DFT results

Formula; Symmetry; Functional; Static dielectric constant
Ba₄Hf₃ZrO₁₂; P4/mmm; DFT (r2SCAN); 42.7